Calculated properties

RPBE-D3//r²SCAN+rVV10 run on SnMe4 adsorbed on hydroxylated α-Al2O3(0001), with 15.3 bridging OH per nm², coverage 0.73 per nm², intact (remark: not checked against measurements) finished: adsorption energy E_ads (negative = exothermic) = -0.59 eV
RPA@PBEsol//r²SCAN+rVV10 run on EtSH adsorbed on a free monolayer of MoS2, intact molecule, surface coverage 0.72 nm^-2 (remark: not checked against measurements) finished: adsorption energy E_ads (negative = exothermic) = -0.25 eV